DFT results

At the DFT-PBE level, AlGaIn2Sb4 (No. 8) ((001) plane strained biaxially by +3%) shows a strain energy of 12.80 meV per atom and an avg. in-plane stress (+ = tension) of 2.027 GPa.